First-principles data

Hf3Co2Cu (P4/mmm) | PET-OMat-S (machine-learned potential) | Voigt–Reuss–Hill shear modulus 41.76 GPa | Hill Young's modulus E_H 113.9 GPa | c11 186.0 GPa | c12 125.3 GPa | c13 110.7 GPa | c33 186.0 GPa